First-principles data

single-atom Cl adsorbate on the mixed Al+Sc termination of Al₃Sc(111); r²SCAN+rVV10//rev-vdW-DF2 (remark: the same calculation in rev-vdW-DF2 missed its lab check on binding energies); adsorption Gibbs free energy ΔG_ads(T, p) at T = 200 °C and p = 10 Pa, harmonic approximation: -3.10 eV; adsorption Gibbs free energy ΔG_ads(T, p) at T = 300 °C and p = 10 Pa, harmonic approximation: -2.90 eV; adsorption Gibbs free energy ΔG_ads(T, p) at T = 400 °C and p = 10 Pa, harmonic approximation: -2.70 eV
m-hafnia, nitrogen on the oxygen site, on the O site with 3 Hf neighbours at a mean 2.08 Å, net spin 1 μB at charge +6 and 0 μB at charge +5, in a metastable form at charge +5; DD-r²SCAN (remark: it has rearranged away from the named sites; an unsure charge correction; such values missed their lab check); vertical emission energy for radiative electron capture at charge state +6: 3.78 eV
gas-phase dissociation TaF5(CO)⁺ (rearranged) → TaF5⁺ + CO; ωB97M-V//ωB97X-D3(BJ) (remark: not checked against measurements); ΔE of dissociation at 0 K: 2.23 eV
InGaZnO₄ in the amorphous phase, O atom (bonded to 3 In; 3.41 Å from the defect) at an O vacancy holding two H (charge 0; as two H on metals; the missing O was bonded to 2 Ga and 1 Zn; nearest metals Ga at 1.9 Å, Zn at 2.1 Å, Ga at 2.5 Å, Ga at 3.1 Å and Zn at 3.4 Å); r2SCAN (remark: such values missed their lab check; a learned potential made the glass); ¹⁷O quadrupolar coupling constant C_Q: 4.75 MHz; electric-field-gradient (EFG) asymmetry η: 0.41
C6* chain scission to 2 CCC* on Mo(110), chain-C6: a chain of bare carbon atoms; rev-vdW-DF2 (remark: this method missed its lab check); activation energy (Ea) relative to the adsorbed reactant state: 1.34 eV
gallium(III) phosphide (GaP) (F-43m), (111) nanotwin three interplanar spacings thick, both faces together, repeated every 57 Å; HSE06 on r²SCAN geometries (remark: not checked against measurements); calculated energy gap Eg of the pristine crystal (no fault): 2.258 eV
FE o-phase ZrO₂ (Pca2_1) containing clusters of adjacent substitutional La atoms (12.5% of cations) and compensating O vacancies (3.12% of O sites), stress-free, Zr28La4O62 cell; PBEsol (remark: not checked against measurements; the polar phase is strongly distorted; uncertain, as one strain is very soft); bulk modulus K (VRH): 185 GPa; GH: 75 GPa
interstitial O at the asymmetric 104° grain boundary (2 -3 5)/(-1 0 -1) in MnP-type NiSi, site ranked 111 of 156 from the most stable by a learned potential, 0.79 solute atoms per nm²; PBEsol + Landauer transport (remark: the same calculation in r2SCAN missed its lab check on pure metals' clean boundaries; may depend on the cell's size; may not be converged); ΔγGB (specific resistance change from the clean GB): 0.2 fΩ m²; RA: 2.05 fΩ m²; mean reflection coefficient for electrons arriving from the (2 -3 5) grain: 53.6 %; mean reflection coefficient for electrons arriving from the (-1 0 -1) grain: 57.2 %; G/A (Landauer): 0.2707 ×10¹⁵ S/m²
gas-phase reaction HfH4 + H2S → HfH3(SH) + H2; transition-state theory on r²SCAN-D4//PBE0-D3(BJ) (remark: not checked against measurements; the reactants first form a complex; the barrier from the reactants' complex may be much higher; at the collision or kT/h limit); log10 of the rate per molecule in s⁻¹ at a co-reactant partial pressure of 100 Pa and 200 °C: 6.9; log10 of the rate per molecule in s⁻¹ at a co-reactant partial pressure of 100 Pa and 300 °C: 6.8; log10 of the rate per molecule in s⁻¹ at a co-reactant partial pressure of 100 Pa and 400 °C: 6.8
YRh₂Si (P6₃/mmc), r2SCAN structure; r²SCAN + spin-orbit coupling; areal ballistic conductance for transport normal to the (0001) plane: 0.447 ×10¹⁵ S/m²; areal ballistic conductance for transport normal to the (10-10) plane: 0.152 ×10¹⁵ S/m²; areal ballistic conductance for transport normal to the (11-20) plane: 0.153 ×10¹⁵ S/m²; areal ballistic conductance for transport normal to the (10-11) plane: 0.204 ×10¹⁵ S/m²
gaseous GeH2(NMe3); PBE0-D3(BJ); coordination bond length Ge-H, central atom to ligand: 1.595 Å; coordination bond length Ge-N, central atom to ligand: 2.159 Å; IAO atomic charge at the Ge center: -0.03 e; Q_Bader of the central Ge: 0.74 e
the reaction Co(NO)* → Co* + NO* on Si-terminated CoSi2(111); optB88-vdW//rev-vdW-DF2 (remark: the same calculation in rev-vdW-DF2 missed its lab check; an earlier saddle may be higher); activation energy (Ea) relative to the adsorbed reactant state: 1.49 eV
AlH(CH₃)₂(ads) → AlH(CH₃)(ads) + CH₃(ads) on Al₃Ta(110) with Al termination; r²SCAN+rVV10//rev-vdW-DF2 (remark: the same calculation in rev-vdW-DF2 missed its lab check); activation energy (Ea) relative to the adsorbed reactant state: 0.54 eV; apparent activation barrier, referenced to the gas-phase reactant: -1.41 eV
an isolated pair of neutral S and Tl atoms, lowest electronic state found, head-on collision, by centre-of-mass energy; scalar-relativistic CCSD(T) (remark: not checked against measurements); minimum approach distance at an energy of 300 eV: 0.849 Å; minimum approach distance at an energy of 1000 eV: 0.610 Å
Cu (Fm-3m), solute Ag on the (111) surface, unreconstructed, with the A step (close-packed, with a square microfacet), on the vicinal (557) surface with terraces 12.4 Å wide, one Ag per 7.6 Å of step, relative to Ag in place of a top-layer Cu atom in the terrace's middle; PBEsol (remark: not checked against measurements); site energy of the solute embedded in the step edge in place of one copper atom: -0.17 eV; site energy E_site of an impurity substituting for an outermost-layer Cu atom at the bottom of the step: 0.05 eV; site energy E_site as an adatom attached to the step edge (bulk reference for the extra host Cu atom): -0.03 eV; site energy of the solute adsorbed on the terrace, with a bulk reservoir for the extra copper atom: 0.50 eV
cubic zinc(II) selenide, pair made of hydrogen at an interstitial site and hydrogen at an interstitial site, in its lowest form at each charge; HSE06 (remark: the pair may not be bound; not checked against measurements); E(+2/0) - E_VBM: 0.27 eV; rate of change with pressure of ET − EV for the (+2/0) level: -85 meV/GPa; pressure coefficient of EC − ε(+2/0): 158 meV/GPa